gaseous [NbF5]2, name: niobium pentafluoride dimer / ωB97X-D3(BJ) / Nb–Nb separation: 3.403 Å / d<sub>min</sub>(Nb–F): 1.824 Å